Simulation summary

* CsCuScBr$_{6}$ (P1): HSE06 calculated band gap 1.90 eV
* Na$_{3}$MnIn$_{3}$S$_{8}$ (R$\bar{3}$m): r2SCAN calculated band gap 1.12 eV
* La$_{2}$Ag (P4/mmm): r2SCAN calculated band gap 0.00 eV
* rhombohedral BiI$_{3}$ (R$\bar{3}$): HSE06 calculated band gap 3.08 eV; vs expt.: band gap = 1.73 eV (trigonal layered, bulk)
* Rb3ZnNi2F9 (P-3m1): HSE06 calculated band gap 6.27 eV
* Nb (Fd$\bar{3}$m): r2SCAN calculated band gap 0.00 eV; vs expt.: Nb (phase not stated): band gap = 0 eV (a metal, no gap)
* Y3SI7 (P3m1): r2SCAN+rVV10 calculated band gap 2.83 eV
* YAuOS (P222$_{1}$): HSE06 calculated band gap 2.99 eV
* BaZnInBi$_{2}$ (C2/m): HSE06 calculated band gap 0.00 eV
* LaAcCrN$_{4}$ (P2$_{1}$/m): HSE06 calculated band gap 2.77 eV
* C$_{2}$H$_{8}$AuBrN$_{4}$S$_{2}$ (C2/c): r2SCAN+rVV10 calculated band gap 3.18 eV
* ZnPt$_{2}$AuO$_{6}$ (Cmmm): r2SCAN calculated band gap 0.00 eV
* GaPSe$_{4}$ (C2/c): HSE06 calculated band gap 2.07 eV
* Sc4SBr6 (Pbam): HSE06 calculated band gap 0.00 eV
* Na$_{3}$MgIn$_{3}$Cl$_{8}$ (R$\bar{3}$m): HSE06 calculated band gap 3.07 eV
* AlBC (P$\bar{6}$m2): HSE06 calculated band gap 0.00 eV
* Tl$_{2}$Pb(SeO$_{4}$)$_{2}$ (R$\bar{3}$m): HSE06 calculated band gap 4.86 eV
* Cs2LiPO4 (Cmc21): HSE06 calculated band gap 6.30 eV
* K$_{3}$CoBr$_{5}$ (I4/mcm): HSE06 calculated band gap 3.85 eV
* C$_{17}$H$_{17}$ClO$_{4}$ (P$\bar{1}$): HSE06 calculated band gap 3.29 eV
* C$_{15}$H$_{14}$Cl$_{2}$CuN$_{6}$O$_{2}$ (P$\bar{1}$): HSE06 calculated band gap 3.05 eV
* C$_{18}$H$_{16}$N$_{2}$O$_{4}$ (P$\bar{1}$): HSE06 calculated band gap 3.40 eV
* CaPuO2(SeO3)2 (P-1): r2SCAN calculated band gap 1.32 eV
* Cs$_{2}$SrSn$_{2}$Se$_{4}$ (C2/m): HSE06 calculated band gap 1.23 eV